DFT results

tetragonal red lead, uniaxial ε_[110] = -3.6%, ε⊥ = 0 by DFT (r2SCAN) -> direction-averaged hole mass mh (harmonic mean) 1.025 m_e, total energy per atom referenced to zero strain 7.140 meV per atom, uniaxial stress σ (positive in tension) -3.144 GPa
La2Zr2Se7 in Fd-3m by SevenNet-l3i5 (machine-learned potential) -> mean atomic volume 29 Å³ per atom